Relaxed structures from a DFT study of atomic H adsorbed on Ru/Si-terminated CsCl-type RuSi(110) precovered with 2.1 tmm per nm²

They can include metastable forms and reference structures, such as a clean host or a free molecule. Learned potentials proposed many of the starting structures, and made any amorphous part.

A slab (C8H13Ru32Si32), relaxed in rev-vdW-DF2 with the first 32 atoms held:
85
Lattice="10.1525 0 0 -3.3842 9.5719 0 0 0 22.5" pbc="T T F"
Ru 0.846 1.196 6
Si 3.384 1.196 6
Ru 5.922 1.196 6
Si 8.46 1.196 6
Si 0 3.59 6
Ru 2.538 3.59 6
Si 5.076 3.59 6
Ru 7.614 3.59 6
Ru -0.846 5.982 6
Si 1.692 5.982 6
Ru 4.23 5.982 6
Si 6.768 5.982 6
Si -1.692 8.375 6
Ru 0.846 8.375 6
Si 3.384 8.375 6
Ru 5.922 8.375 6
Si 0 0 8.072
Ru 2.538 0 8.072
Si 5.076 0 8.072
Ru 7.614 0 8.072
Ru -0.846 2.393 8.072
Si 1.692 2.393 8.072
Ru 4.23 2.393 8.072
Si 6.768 2.393 8.072
Si -1.692 4.786 8.072
Ru 0.846 4.786 8.072
Si 3.384 4.786 8.072
Ru 5.922 4.786 8.072
Ru -2.538 7.179 8.072
Si 0 7.179 8.072
Ru 2.538 7.179 8.072
Si 5.076 7.179 8.072
Ru 0.856 1.223 10.068
Ru 5.88 1.212 10.092
Si 0.017 3.614 10.142
Ru 2.574 3.586 10.087
Ru 7.636 3.607 10.067
Ru -0.861 6.016 10.088
Ru 4.274 5.954 10.103
Ru 5.95 8.34 10.091
Ru 0.805 8.406 10.103
Si 3.363 1.194 10.223
Si 8.436 1.161 10.191
Si 5.091 3.549 10.243
Si 1.697 5.989 10.169
Si 6.773 5.962 10.222
Si -1.735 8.377 10.243
Si 3.381 8.37 10.168
Ru -0.835 2.41 12.146
Ru 0.847 4.788 12.088
Ru 2.542 7.184 12.107
Ru 4.209 9.54 12.109
Si 5.05 0.004 12.246
Si 1.646 2.326 12.203
Ru 4.142 2.402 12.239
Ru 5.915 4.695 12.221
Si 8.414 4.722 12.202
Si 3.344 4.834 12.179
Ru -2.505 7.101 12.239
Si 0.058 7.156 12.179
Si 5.088 7.155 12.246
Ru -0.927 9.532 12.223
Si 10.031 0.084 12.731
Si 6.886 2.303 12.729
H -0.763 2.515 13.773
C 5.619 4.548 14.429
C -0.961 9.194 14.431
C 4.053 2.588 14.533
C -2.31 7.078 14.532
C 6.536 2.242 14.626
C 5.349 3.136 14.57
C -2.21 8.482 14.571
C 6.712 9.313 14.629
H 4.794 5.207 14.725
H -0.071 8.624 14.722
H 3.213 3.252 14.753
H -1.41 6.497 14.754
H 2.386 0.614 14.884
H 3.96 1.573 14.911
H 6.572 4.833 14.879
H 6.911 6.661 14.908
H 6.311 1.228 14.98
H 5.827 8.774 14.99
H 0.084 0.681 15.179
H 7.377 2.677 15.182

A slab (C8H13Ru32Si32), relaxed in rev-vdW-DF2 with the first 32 atoms held:
85
Lattice="10.1525 0 0 -3.3842 9.5719 0 0 0 22.5" pbc="T T F"
Ru 0.846 1.196 6
Si 3.384 1.196 6
Ru 5.922 1.196 6
Si 8.46 1.196 6
Si 0 3.59 6
Ru 2.538 3.59 6
Si 5.076 3.59 6
Ru 7.614 3.59 6
Ru -0.846 5.982 6
Si 1.692 5.982 6
Ru 4.23 5.982 6
Si 6.768 5.982 6
Si -1.692 8.375 6
Ru 0.846 8.375 6
Si 3.384 8.375 6
Ru 5.922 8.375 6
Si 0 0 8.072
Ru 2.538 0 8.072
Si 5.076 0 8.072
Ru 7.614 0 8.072
Ru -0.846 2.393 8.072
Si 1.692 2.393 8.072
Ru 4.23 2.393 8.072
Si 6.768 2.393 8.072
Si -1.692 4.786 8.072
Ru 0.846 4.786 8.072
Si 3.384 4.786 8.072
Ru 5.922 4.786 8.072
Ru -2.538 7.179 8.072
Si 0 7.179 8.072
Ru 2.538 7.179 8.072
Si 5.076 7.179 8.072
Ru 0.868 1.216 10.069
Si 3.403 1.223 10.141
Ru 5.96 1.194 10.088
Ru 2.524 3.623 10.087
Ru 7.658 3.562 10.103
Ru -0.817 5.948 10.092
Ru 4.189 6.015 10.104
Ru 0.856 8.403 10.067
Ru 5.881 8.39 10.089
Si 8.478 1.158 10.244
Si 0.006 3.571 10.223
Si 5.083 3.598 10.17
Si 1.65 5.986 10.244
Si 6.765 5.979 10.168
Si -1.716 8.342 10.19
Si 3.365 8.374 10.222
Ru 2.553 0.018 12.145
Ru 4.234 2.396 12.088
Ru 5.927 4.795 12.108
Ru 7.593 7.15 12.109
Ru 7.535 0.006 12.238
Si 1.647 2.329 12.203
Ru 9.297 2.309 12.223
Si 6.729 2.442 12.179
Ru 0.887 4.709 12.239
Si -1.678 4.766 12.246
Si 3.444 4.766 12.179
Ru 2.455 7.146 12.222
Si 5.052 7.184 12.246
Si 1.65 9.51 12.2
Si -0.123 7.262 12.73
Si -3.262 9.49 12.731
H 2.627 0.121 13.771
C 8.992 2.167 14.434
C 2.419 6.826 14.432
C 7.455 0.184 14.53
C 1.094 4.696 14.532
C 8.743 0.752 14.574
C 1.178 6.101 14.573
C -0.062 6.918 14.629
C 6.556 9.445 14.631
H 8.154 2.813 14.723
H 3.316 6.267 14.726
H 6.605 0.834 14.756
H 2.001 4.126 14.754
H -0.215 2.47 14.886
H 0.169 4.269 14.911
H 2.372 7.821 14.879
H 3.995 8.737 14.905
H -0.941 6.367 14.985
H 6.347 8.432 14.998
H 0.628 0.323 15.175
H 0.067 7.859 15.18

A slab (C8H13Ru32Si32), relaxed in rev-vdW-DF2 with the first 32 atoms held:
85
Lattice="10.1525 0 0 -3.3842 9.5719 0 0 0 22.5" pbc="T T F"
Ru 0.846 1.196 6
Si 3.384 1.196 6
Ru 5.922 1.196 6
Si 8.46 1.196 6
Si 0 3.59 6
Ru 2.538 3.59 6
Si 5.076 3.59 6
Ru 7.614 3.59 6
Ru -0.846 5.982 6
Si 1.692 5.982 6
Ru 4.23 5.982 6
Si 6.768 5.982 6
Si -1.692 8.375 6
Ru 0.846 8.375 6
Si 3.384 8.375 6
Ru 5.922 8.375 6
Si 0 0 8.072
Ru 2.538 0 8.072
Si 5.076 0 8.072
Ru 7.614 0 8.072
Ru -0.846 2.393 8.072
Si 1.692 2.393 8.072
Ru 4.23 2.393 8.072
Si 6.768 2.393 8.072
Si -1.692 4.786 8.072
Ru 0.846 4.786 8.072
Si 3.384 4.786 8.072
Ru 5.922 4.786 8.072
Ru -2.538 7.179 8.072
Si 0 7.179 8.072
Ru 2.538 7.179 8.072
Si 5.076 7.179 8.072
Ru 0.87 1.168 10.095
Ru 5.93 1.192 10.115
Si -0.001 3.588 10.147
Ru 2.563 3.554 10.075
Ru 7.58 3.603 10.095
Ru -0.888 5.994 10.074
Ru 4.263 5.967 10.092
Ru 0.822 8.402 10.089
Ru 5.915 8.38 10.115
Si 3.385 1.197 10.216
Si 8.473 1.215 10.193
Si 5.069 3.602 10.229
Si 1.687 5.976 10.168
Si 6.769 5.983 10.216
Si 3.365 8.349 10.162
Si -1.676 8.371 10.229
Ru -0.822 2.426 12.108
Ru 0.823 4.756 12.07
Ru 2.535 7.179 12.093
Ru 2.523 0.015 12.22
Si 5.065 0.007 12.219
Si 10.107 0.039 12.172
Ru 4.263 2.406 12.21
Si 6.82 2.363 12.172
Ru 5.945 4.775 12.221
Ru -2.536 7.215 12.21
Si 5.087 7.171 12.217
Ru 4.213 9.547 12.213
Si 1.713 2.408 12.256
Si -1.684 4.813 12.257
Si 3.276 4.82 12.55
Si 0.068 7.088 12.559
H 4.213 9.552 13.856
C 4.412 2.59 14.441
C -2.421 7.423 14.441
C 4.582 4.015 14.533
C 5.858 4.64 14.487
C 3.367 4.86 14.515
C 0.066 7.188 14.524
C -1.134 8.055 14.536
C -0.966 9.466 14.487
H 1.552 0.496 14.782
H 5.274 1.996 14.765
H 3.463 2.235 14.847
H 6.711 4.023 14.786
H 7.709 6.41 14.848
H 6.884 8.04 14.76
H 3.373 0.258 14.867
H 5.883 5.662 14.866
H 3.52 5.875 14.9
H 0.972 7.67 14.914
H 2.482 4.386 14.956
H -0.091 6.197 14.967

A slab (C8H13Ru32Si32), relaxed in rev-vdW-DF2 with the first 32 atoms held:
85
Lattice="10.1525 0 0 -3.3842 9.5719 0 0 0 22.5" pbc="T T F"
Ru 0.846 1.196 6
Si 3.384 1.196 6
Ru 5.922 1.196 6
Si 8.46 1.196 6
Si 0 3.59 6
Ru 2.538 3.59 6
Si 5.076 3.59 6
Ru 7.614 3.59 6
Ru -0.846 5.982 6
Si 1.692 5.982 6
Ru 4.23 5.982 6
Si 6.768 5.982 6
Si -1.692 8.375 6
Ru 0.846 8.375 6
Si 3.384 8.375 6
Ru 5.922 8.375 6
Si 0 0 8.072
Ru 2.538 0 8.072
Si 5.076 0 8.072
Ru 7.614 0 8.072
Ru -0.846 2.393 8.072
Si 1.692 2.393 8.072
Ru 4.23 2.393 8.072
Si 6.768 2.393 8.072
Si -1.692 4.786 8.072
Ru 0.846 4.786 8.072
Si 3.384 4.786 8.072
Ru 5.922 4.786 8.072
Ru -2.538 7.179 8.072
Si 0 7.179 8.072
Ru 2.538 7.179 8.072
Si 5.076 7.179 8.072
Ru 0.88 1.183 10.095
Ru 5.898 1.232 10.074
Si 8.461 1.196 10.148
Ru 2.531 3.594 10.115
Ru 7.59 3.617 10.095
Ru -0.839 5.977 10.115
Ru 4.255 5.955 10.091
Ru 0.813 8.389 10.09
Ru 5.964 8.364 10.074
Si 3.393 1.182 10.229
Si -0.014 3.57 10.192
Si 5.075 3.588 10.216
Si 1.711 6.009 10.162
Si 6.752 5.985 10.229
Si -1.693 8.374 10.216
Si 3.388 8.381 10.17
Ru 7.635 0.029 12.072
Ru 9.282 2.358 12.108
Ru 2.538 7.179 12.095
Ru 2.515 0.009 12.22
Si 1.64 2.422 12.17
Ru 4.196 2.377 12.21
Si -1.647 4.745 12.171
Ru 0.863 4.808 12.213
Si 3.395 4.777 12.218
Ru 5.939 4.766 12.221
Ru 7.611 7.142 12.21
Si -0.012 7.186 12.219
Si 6.745 2.373 12.257
Si 6.758 9.543 12.257
Si 5.006 7.267 12.563
Si 1.8 9.535 12.563
H 0.869 4.798 13.855
C 4.035 2.199 14.442
C 7.497 6.93 14.442
C 2.587 0.15 14.487
C 3.862 0.775 14.536
C 6.049 4.881 14.488
C 6.212 6.292 14.537
C 5.01 7.155 14.526
C 1.693 9.502 14.526
H 1.731 0.767 14.78
H 3.172 2.796 14.761
H 6.917 4.281 14.781
H -1.805 6.316 14.76
H 4.982 2.552 14.851
H 5.095 4.515 14.868
H 4.107 6.669 14.915
H -2.639 7.941 14.851
H 1.537 8.488 14.915
H -0.825 8.701 14.866
H 5.958 0.406 14.974
H 5.164 8.144 14.974

A slab (C8H12Ru32Si32), relaxed in rev-vdW-DF2 with the first 32 atoms held:
84
Lattice="10.1525 0 0 -3.3842 9.5719 0 0 0 22.5" pbc="T T F"
Ru 0.846 1.196 6
Si 3.384 1.196 6
Ru 5.922 1.196 6
Si 8.46 1.196 6
Si 0 3.59 6
Ru 2.538 3.59 6
Si 5.076 3.59 6
Ru 7.614 3.59 6
Ru -0.846 5.982 6
Si 1.692 5.982 6
Ru 4.23 5.982 6
Si 6.768 5.982 6
Si -1.692 8.375 6
Ru 0.846 8.375 6
Si 3.384 8.375 6
Ru 5.922 8.375 6
Si 0 0 8.072
Ru 2.538 0 8.072
Si 5.076 0 8.072
Ru 7.614 0 8.072
Ru -0.846 2.393 8.072
Si 1.692 2.393 8.072
Ru 4.23 2.393 8.072
Si 6.768 2.393 8.072
Si -1.692 4.786 8.072
Ru 0.846 4.786 8.072
Si 3.384 4.786 8.072
Ru 5.922 4.786 8.072
Ru -2.538 7.179 8.072
Si 0 7.179 8.072
Ru 2.538 7.179 8.072
Si 5.076 7.179 8.072
Ru 0.87 1.173 10.099
Ru 5.897 1.219 10.099
Ru 2.559 3.561 10.082
Ru 7.584 3.604 10.099
Ru -0.88 5.993 10.082
Ru 4.264 5.971 10.082
Ru 0.824 8.403 10.082
Ru 5.952 8.359 10.099
Si 3.384 1.196 10.212
Si 8.46 1.196 10.174
Si -0.003 3.586 10.161
Si 5.06 3.6 10.231
Si 1.692 5.982 10.165
Si 6.768 5.982 10.213
Si -1.677 8.364 10.231
Si 3.387 8.379 10.162
Ru 7.614 0 12.117
Ru -0.846 2.393 12.117
Ru 0.832 4.766 12.081
Ru 2.552 7.198 12.081
Si 5.072 0 12.231
Si 10.112 0.028 12.199
Si 1.695 2.392 12.231
Ru 4.24 2.398 12.215
Si 6.808 2.364 12.199
Ru 5.921 4.772 12.215
Si 8.458 4.789 12.231
Ru -2.538 7.191 12.215
Si 5.078 7.175 12.232
Ru -0.858 9.566 12.214
Si 3.301 4.845 12.541
Si 0.083 7.12 12.542
C 4.35 2.562 14.467
C 4.521 3.98 14.541
C 5.803 4.609 14.466
C 3.316 4.836 14.515
C 0.068 7.13 14.515
C -2.419 7.353 14.467
C -1.138 7.983 14.541
C -0.969 9.401 14.466
H 1.552 0.427 14.779
H 5.211 1.963 14.78
H 6.653 3.992 14.778
H 6.882 7.968 14.779
H 3.369 0.191 14.853
H 3.395 2.203 14.853
H 2.415 4.361 14.921
H 5.829 5.628 14.855
H 3.469 5.843 14.919
H -0.082 6.122 14.92
H 7.71 6.333 14.854
H 0.968 7.607 14.921
